Computed values

Compound & Symmetry & Case & Functional & Remark & Theoretical band gap without the fault [eV] \\
\hline
C & Fd-3m & intrinsic stacking fault on (111), repeated every 47 Å & HSE06 on r²SCAN geometries & - & 5.296 \\
indium(III) phosphide & F-43m, #216 & (110) antiphase boundary, after a lateral shift from the ideal structure, 2% in-plane biaxial compressive strain, fault spacing 30 Å & TASK on r²SCAN geometries & not checked against measurements & 1.842 \\
AlSb & F-43m & coherent twin boundary on (111), a rotation twin, under 3% compressive strain along the plane's normal, counting the work against that constant stress, repeated every 34 Å & HSE06 on r²SCAN geometries & not checked against measurements & 1.499 \\
gallium(III) arsenide & P6_3mc, #186 & T2 (I3) stacking fault on (0001), spacing between periodic images d = 53 Å & r²SCAN & not checked against measurements & 0.964 \\
zinc(II) sulfide & F-43m, #216 & intrinsic-type stacking fault on the (111) plane, spacing between periodic images d = 44 Å & HSE06 on r²SCAN geometries & - & 3.376 \\
indium(III) nitride & P6_3mc, #186 & (10-10) IDB*, compressed by 3% perpendicular to the plane, with the work term for that constant stress included, periodic images 30 Å apart & HSE06 on r²SCAN geometries & not checked against measurements & 0.693 \\
carborundum & P6_3mc, #186 & (0001) 1SSF(3,1), 4H polytype, Zhdanov notation read towards the Si face, 3% compressive strain normal to the plane, including the work against that constant stress, fault repeat distance 49 Å & HSE06 on r²SCAN geometries & not checked against measurements & 3.009 \\
gallium(III) phosphide & F-43m, #216 & intrinsic-type stacking fault on the (111) plane, in-plane biaxial strain of +2% (positive = tensile), periodic array with 44 Å spacing & TASK on r²SCAN geometries & not checked against measurements & 2.104 \\
Si & Fd-3m & coherent twin boundary on (111), under 2% tensile biaxial strain in the plane, repeated every 34 Å & r²SCAN & not checked against measurements & 0.652 \\
cadmium(II) telluride & F-43m, #216 & (110) antiphase boundary, after a lateral shift from the ideal structure, 2% in-plane biaxial compressive strain, fault spacing 31 Å & TASK on r²SCAN geometries & not checked against measurements & 1.950 \\
zinc telluride & F-43m, #216 & intrinsic-type stacking fault on the (111) plane, 2% in-plane biaxial compression, periodic images 50 Å apart & HSE06 on r²SCAN geometries & not checked against measurements & 2.285 \\
beryllia & P6_3mc, #186 & (11-20) IDB*, spacing between periodic images d = 30 Å & r²SCAN & not checked against measurements & 8.557 \\
zinc(II) selenide & F-43m, #216 & coherent twin boundary with (111) as the twin plane, rotation-type twin, normal tensile strain ε⊥ = 3%, enthalpy at the fixed stress of that strain, twin-to-twin separation 34 Å & HSE06 on r²SCAN geometries & not checked against measurements & 2.215 \\
InSb & F-43m & intrinsic stacking fault on (111), under 2% tensile biaxial strain in the plane, repeated every 52 Å & r²SCAN & not checked against measurements & 0.207 \\
cadmium(II) sulfide & P6_3mc, #186 & four-layer ABC-stacked (cubic) inclusion on (0001), interface pair recurring every 54 Å & TASK on r²SCAN geometries & not checked against measurements & 2.770 \\
indium(III) arsenide & P6_3mc, #186 & (11-20) IDB*, spacing between periodic images d = 30 Å & TASK on r²SCAN geometries & not checked against measurements & 0.740 \\
boron monophosphide & F-43m, #216 & hexagonal stacking band of 4 layers on (111), interface pair recurring every 50 Å & HSE06 on r²SCAN geometries & not checked against measurements & 1.959 \\
AlN & P63mc & inversion domain boundary of the type IDB* on (10-10), repeated every 30 Å & TASK on r²SCAN geometries & not checked against measurements & 5.904 \\
boron monoarsenide & F-43m, #216 & extrinsic SF on (111), spacing between periodic images d = 53 Å & TASK on r²SCAN geometries & not checked against measurements & 1.590 \\
AlAs & F-43m & coherent twin boundary on (111), a rotation twin, under 3% tensile strain along the plane's normal, counting the work against that constant stress, repeated every 34 Å & HSE06 on r²SCAN geometries & not checked against measurements & 2.033 \\
BN & P63mc & I1 stacking fault on (0001), repeated every 48 Å & HSE06 on r²SCAN geometries & - & 6.521 \\
gallium(III) nitride & P6_3mc, #186 & (10-10) IDB*, 2% in-plane biaxial compression, periodic images 31 Å apart & r²SCAN & not checked against measurements & 2.500 \\
beryllium telluride & F-43m, #216 & hexagonal stacking band of 4 layers on (111), interface pair recurring every 52 Å & TASK on r²SCAN geometries & not checked against measurements & 3.165 \\
zinc(II) oxide & P6_3mc, #186 & (11-20) IDB*, spacing between periodic images d = 29 Å & HSE06 on r²SCAN geometries & not checked against measurements & 2.544 \\
beryllium selenide & F-43m, #216 & coherent twin boundary with (111) as the twin plane, rotation-type twin, boundary-to-boundary separation 36 Å & r²SCAN & not checked against measurements & 3.126 \\